First-principles data

1. reaction TiCl4(a) → TiCl3(a) + Cl(a) on Al-terminated γ-TiAl(110): rev-vdW-DF2 breaking Ti-Cl bond distance at the TS 4.13 Å, transition-state imaginary-mode wavenumber with immobile slab atoms, sign dropped 43 cm-1, transition-state net Bader charge of the adsorbate -1.87 e, ZPVE correction to the forward barrier height -0.02 eV
2. gaseous IrH(NH2)Cl(CO)2: ωB97X-D3(BJ) dipole moment μ 3.78 D